Computed values

Q: What does r²SCAN+rVV10//rev-vdW-DF2 give for the CH$_{3}$C* adlayer on TiSi(210) (Si termination, b < c < a) (in-plane cell area 0.97 nm²) (remark: not checked against measurements; a forced packing, past saturation)?
A: The average formation energy per adsorbate at a coverage of 11.3 nm⁻², relative to gas-phase CH$_{4}$ and H$_{2}$ is 3.02 eV.

Q: What does r²SCAN+rVV10//rev-vdW-DF2 give for Hf/N-terminated HfN(100) with an adlayer of Cl atoms (in-plane cell area 1.03 nm²) (remark: not checked against measurements; the program warned about an electronic state)?
A: The E$_{f}$ per adsorbate at 8.8 nm⁻² (average, referenced to Cl$_{2}$(g)) is -3.30 eV, the E$_{f}$ per adsorbate at 9.7 nm⁻² (average, referenced to Cl$_{2}$(g)) is -3.10 eV and the E$_{f}$ per adsorbate at 10.7 nm⁻² (average, referenced to Cl$_{2}$(g)) is -2.85 eV.

Q: What does optB88-vdW//rev-vdW-DF2 give for a layer of adsorbed acetylacetonate ligands on the Ni/Si-terminated NiSi(111) surface (1.16 nm² cell, acac: acetylacetonate) (remark: not checked against measurements; the surface itself rearranges; a forced packing, past saturation)?
A: The Ē_f per adsorbate (θ = 5.2 nm⁻², zero of energy: CH$_{4}$(g), H$_{2}$O(g), H$_{2}$(g)) is 4.96 eV.

Q: What does r²SCAN+rVV10//rev-vdW-DF2 give for an adlayer of HCOO on Pt(111) (1.29 nm² cell) (remark: at best metastable in rev-vdW-DF2; a forced packing, past saturation; may include the slab's own magnetism)?
A: The Ē_f per adsorbate (θ = 10.9 nm⁻², zero of energy: H$_{2}$O(g), CH$_{4}$(g), H$_{2}$(g)) is 2.78 eV.

Q: What does RPBE//rev-vdW-DF2 give for F/PtSi(011), Si-terminated, axes b < a < c (in-plane cell area 1.58 nm²) (remark: not checked against measurements; the surface itself rearranges; lies above a mixture of thinner and denser layers in rev-vdW-DF2; may be far too high, as forms that rebuild the surface were set aside)?
A: The E$_{f}$ per adsorbate at 7.6 nm⁻² (average, referenced to F$_{2}$(g)) is -3.85 eV.

Q: What does r²SCAN+rVV10//rev-vdW-DF2 give for CoSi$_{2}$(110) slab with Co/Si termination and a SiH adsorbate layer (in-plane cell area 1.21 nm²) (remark: not checked against measurements; at best metastable in rev-vdW-DF2)?
A: The average formation energy per adsorbate at a coverage of 12.4 nm⁻², relative to gas-phase SiH$_{4}$ and H$_{2}$ is -0.60 eV, the average formation energy per adsorbate at a coverage of 13.2 nm⁻², relative to gas-phase SiH$_{4}$ and H$_{2}$ is -0.47 eV and the average formation energy per adsorbate at a coverage of 14.0 nm⁻², relative to gas-phase SiH$_{4}$ and H$_{2}$ is -0.39 eV.

Task: estimate the r²SCAN+rVV10//rev-vdW-DF2 result for SiH$_{3}$ adsorbed on Mo(110) (in-plane cell area 1.12 nm²).
Answer: average formation energy per adsorbate at a coverage of 0.9 nm⁻², relative to gas-phase SiH$_{4}$ and H$_{2}$ -2.36 eV, average formation energy per adsorbate at a coverage of 1.8 nm⁻², relative to gas-phase SiH$_{4}$ and H$_{2}$ -2.48 eV and average formation energy per adsorbate at a coverage of 2.7 nm⁻², relative to gas-phase SiH$_{4}$ and H$_{2}$ -2.43 eV

Task: estimate the optB88-vdW//rev-vdW-DF2 result for atomic Al overlayer on IrAl(110) with both Al and Ir exposed (in-plane cell area 1.02 nm²) (remark: not checked against measurements).
Answer: average formation energy per adsorbed species at 1.0 per square nanometre, referred to solid aluminum -0.91 eV, average formation energy per adsorbed species at 3.9 per square nanometre, referred to solid aluminum -0.80 eV, average formation energy per adsorbed species at 9.8 per square nanometre, referred to solid aluminum -0.52 eV, average formation energy per adsorbed species at 11.7 per square nanometre, referred to solid aluminum -0.51 eV, average formation energy per adsorbed species at 13.7 per square nanometre, referred to solid aluminum -0.44 eV and average formation energy per adsorbed species at 15.6 per square nanometre, referred to solid aluminum -0.42 eV

Task: estimate the RPBE//rev-vdW-DF2 result for surface-bound OH on the Al-terminated (001) plane of theta-phase CuAl$_{2}$ (in-plane cell area 1.46 nm²) (remark: not checked against measurements; the surface itself rearranges; at best metastable in rev-vdW-DF2; may be far too high, as forms that rebuild the surface were set aside).
Answer: average formation energy per adsorbate at a coverage of 16.4 nm⁻², relative to gas-phase H$_{2}$O and H$_{2}$ -0.84 eV

Task: estimate the optB88-vdW//rev-vdW-DF2 result for Cp-covered Co(0001) (in-plane cell area 1.33 nm²) (remark: not checked against measurements).
Answer: average formation energy per adsorbate at a coverage of 0.8 nm⁻², relative to gas-phase CH$_{4}$ and H$_{2}$ 4.37 eV, average formation energy per adsorbate at a coverage of 1.5 nm⁻², relative to gas-phase CH$_{4}$ and H$_{2}$ 4.43 eV, average formation energy per adsorbate at a coverage of 2.3 nm⁻², relative to gas-phase CH$_{4}$ and H$_{2}$ 4.48 eV and average formation energy per adsorbate at a coverage of 3.0 nm⁻², relative to gas-phase CH$_{4}$ and H$_{2}$ 4.57 eV

Task: estimate the RPBE//rev-vdW-DF2 result for Cp-covered Ru(10$\bar{1}$1) (in-plane cell area 1.59 nm²) (remark: not checked against measurements; at best metastable in rev-vdW-DF2; a forced packing, past saturation).
Answer: average formation energy per adsorbate at a coverage of 5.0 nm⁻², relative to gas-phase CH$_{4}$ and H$_{2}$ 7.39 eV

Task: estimate the RPBE//rev-vdW-DF2 result for an adlayer of atomic O on Si-terminated IrSi(011) (axes b < a < c) (1.57 nm² cell) (remark: not checked against measurements).
Answer: E$_{f}$ per adsorbate at 0.6 nm⁻² (average, referenced to O$_{2}$(g)) -1.89 eV

Q: What does optB88-vdW//rev-vdW-DF2 give for an adlayer of atomic Al on Ni(111) (0.85 nm² cell) (remark: not checked against measurements; at best metastable in rev-vdW-DF2; lies above a mixture of thinner and denser layers in rev-vdW-DF2)?
A: The average formation energy per adsorbed species at 16.5 per square nanometre, referred to solid aluminum is -0.59 eV.

Task: estimate the r²SCAN+rVV10//rev-vdW-DF2 result for an adlayer of atomic Cl on Al-terminated Al3Ti(110) (1.4 nm² cell) (remark: not checked against measurements).
Answer: E$_{f}$ per adsorbate at 0.7 nm⁻² (average, referenced to Cl$_{2}$(g)) -2.43 eV, E$_{f}$ per adsorbate at 2.9 nm⁻² (average, referenced to Cl$_{2}$(g)) -2.45 eV and E$_{f}$ per adsorbate at 4.3 nm⁻² (average, referenced to Cl$_{2}$(g)) -2.44 eV

Task: estimate the rev-vdW-DF2 result for an adlayer of dmap on Cu(111) (0.9 nm² cell, dmap: 1-dimethylamino-2-propoxide) (remark: not checked against measurements).
Answer: average formation energy per adsorbate at a coverage of 1.1 nm⁻², relative to gas-phase CH$_{4}$, H$_{2}$O, NH$_{3}$ and H$_{2}$ 3.64 eV, average formation energy per adsorbate at a coverage of 2.2 nm⁻², relative to gas-phase CH$_{4}$, H$_{2}$O, NH$_{3}$ and H$_{2}$ 3.89 eV, average formation energy per adsorbate at a coverage of 3.3 nm⁻², relative to gas-phase CH$_{4}$, H$_{2}$O, NH$_{3}$ and H$_{2}$ 4.11 eV and average formation energy per adsorbate at a coverage of 4.4 nm⁻², relative to gas-phase CH$_{4}$, H$_{2}$O, NH$_{3}$ and H$_{2}$ 4.36 eV

Task: estimate the optB88-vdW//rev-vdW-DF2 result for NiAl(110) slab with Al/Ni termination and a NH adsorbate layer (in-plane cell area 0.94 nm²) (remark: not checked against measurements).
Answer: average formation energy per adsorbate at a coverage of 1.1 nm⁻², relative to gas-phase NH$_{3}$ and H$_{2}$ -0.42 eV, average formation energy per adsorbate at a coverage of 6.4 nm⁻², relative to gas-phase NH$_{3}$ and H$_{2}$ -0.54 eV and average formation energy per adsorbate at a coverage of 8.5 nm⁻², relative to gas-phase NH$_{3}$ and H$_{2}$ -0.56 eV

Q: What does r²SCAN+rVV10//rev-vdW-DF2 give for an adlayer of CH3C on Si-terminated tetragonal MoSi2(112) (1.24 nm² cell) (remark: not checked against measurements; the surface itself rearranges; lies above a mixture of thinner and denser layers in rev-vdW-DF2)?
A: The average formation energy per adsorbate at a coverage of 8.1 nm⁻², relative to gas-phase CH$_{4}$ and H$_{2}$ is 2.16 eV.

Task: estimate the optB88-vdW//rev-vdW-DF2 result for EtCp/Ir(211) (in-plane cell area 1.82 nm²) (remark: not checked against measurements).
Answer: average formation energy per adsorbate at a coverage of 0.5 nm⁻², relative to gas-phase CH$_{4}$ and H$_{2}$ 4.15 eV, average formation energy per adsorbate at a coverage of 1.1 nm⁻², relative to gas-phase CH$_{4}$ and H$_{2}$ 4.17 eV, average formation energy per adsorbate at a coverage of 1.6 nm⁻², relative to gas-phase CH$_{4}$ and H$_{2}$ 4.27 eV, average formation energy per adsorbate at a coverage of 2.2 nm⁻², relative to gas-phase CH$_{4}$ and H$_{2}$ 4.35 eV, average formation energy per adsorbate at a coverage of 2.7 nm⁻², relative to gas-phase CH$_{4}$ and H$_{2}$ 4.86 eV and average formation energy per adsorbate at a coverage of 3.3 nm⁻², relative to gas-phase CH$_{4}$ and H$_{2}$ 5.24 eV

Task: estimate the r²SCAN+rVV10//rev-vdW-DF2 result for an adlayer of NbCp on Si-terminated NbSi2(10-12) (in-plane cell area 1.53 nm²) (remark: not checked against measurements; the surface itself rearranges; may be too high, as it was run without spin; may be far too high, as forms that rebuild the surface were set aside).
Answer: integral formation energy per adsorbate at 3.3 nm⁻², Nb(s)/CH$_{4}$(g)/H$_{2}$(g) references 4.34 eV and integral formation energy per adsorbate at 3.9 nm⁻², Nb(s)/CH$_{4}$(g)/H$_{2}$(g) references 4.60 eV

Q: What does RPBE//rev-vdW-DF2 give for an adlayer of dmap on Si-terminated NiSi2(111) (1.15 nm² cell, dmap: 1-dimethylamino-2-propoxide) (remark: not checked against measurements)?
A: The average formation energy per adsorbate at a coverage of 0.9 nm⁻², relative to gas-phase CH$_{4}$, H$_{2}$O, NH$_{3}$ and H$_{2}$ is 5.07 eV, the average formation energy per adsorbate at a coverage of 1.7 nm⁻², relative to gas-phase CH$_{4}$, H$_{2}$O, NH$_{3}$ and H$_{2}$ is 5.22 eV, the average formation energy per adsorbate at a coverage of 2.6 nm⁻², relative to gas-phase CH$_{4}$, H$_{2}$O, NH$_{3}$ and H$_{2}$ is 5.31 eV, the average formation energy per adsorbate at a coverage of 3.5 nm⁻², relative to gas-phase CH$_{4}$, H$_{2}$O, NH$_{3}$ and H$_{2}$ is 5.56 eV, the average formation energy per adsorbate at a coverage of 4.3 nm⁻², relative to gas-phase CH$_{4}$, H$_{2}$O, NH$_{3}$ and H$_{2}$ is 6.07 eV and the average formation energy per adsorbate at a coverage of 5.2 nm⁻², relative to gas-phase CH$_{4}$, H$_{2}$O, NH$_{3}$ and H$_{2}$ is 6.59 eV.

Q: What does RPBE//rev-vdW-DF2 give for an adlayer of Cp on Al-terminated Al$_{3}$Ta(110) (in-plane cell area 1.86 nm²) (remark: not checked against measurements)?
A: The average formation energy per adsorbate at a coverage of 3.8 nm⁻², relative to gas-phase CH$_{4}$ and H$_{2}$ is 6.84 eV, the average formation energy per adsorbate at a coverage of 4.3 nm⁻², relative to gas-phase CH$_{4}$ and H$_{2}$ is 7.00 eV, the average formation energy per adsorbate at a coverage of 4.8 nm⁻², relative to gas-phase CH$_{4}$ and H$_{2}$ is 7.38 eV and the average formation energy per adsorbate at a coverage of 5.4 nm⁻², relative to gas-phase CH$_{4}$ and H$_{2}$ is 7.70 eV.

Q: What does RPBE//rev-vdW-DF2 give for an adlayer of atomic H on Co/Si-terminated CoSi(100) (1.17 nm² cell) (remark: not checked against measurements)?
A: The E$_{f}$ per adsorbate at 0.9 nm⁻² (average, referenced to H$_{2}$(g)) is -0.12 eV, the E$_{f}$ per adsorbate at 7.7 nm⁻² (average, referenced to H$_{2}$(g)) is -0.14 eV, the E$_{f}$ per adsorbate at 10.2 nm⁻² (average, referenced to H$_{2}$(g)) is -0.14 eV, the E$_{f}$ per adsorbate at 12.8 nm⁻² (average, referenced to H$_{2}$(g)) is -0.09 eV, the E$_{f}$ per adsorbate at 15.4 nm⁻² (average, referenced to H$_{2}$(g)) is -0.04 eV and the E$_{f}$ per adsorbate at 17.9 nm⁻² (average, referenced to H$_{2}$(g)) is -0.02 eV.

Task: estimate the RPBE//rev-vdW-DF2 result for a layer of oxygen atoms adsorbed on the silicon-terminated (021) face of ZrSi$_{2}$ (indexed with c < a < b) (in-plane cell area 0.92 nm²) (remark: not checked against measurements).
Answer: E$_{f}$ per adsorbate at 1.1 nm⁻² (average, referenced to O$_{2}$(g)) -3.43 eV and E$_{f}$ per adsorbate at 4.4 nm⁻² (average, referenced to O$_{2}$(g)) -3.30 eV

Task: estimate the optB88-vdW//rev-vdW-DF2 result for CHC adlayer on Si-terminated MnP-type RhSi(011) (b < a < c) (in-plane cell area 1.58 nm²) (remark: not checked against measurements; the surface itself rearranges; at best metastable in rev-vdW-DF2).
Answer: average formation energy per adsorbate at a coverage of 12.6 nm⁻², relative to gas-phase CH$_{4}$ and H$_{2}$ 4.25 eV